DFT results

At the r2SCAN+rVV10 level, initially clean amorphous Al₂O₃ with 7.2 O atoms per nm² replaced by S (A = 1.11 nm² per surface cell) (remark: a rebuilt layer, which a real surface needn't reach; from a provisional projection; one patch of a glass that a learned potential made) shows a mean S-Al ICOHP (added S bonded to 2 Al) of -6.56 eV and a mean S-Al bond order ICOBI (added S bonded to 2 Al) of 0.92.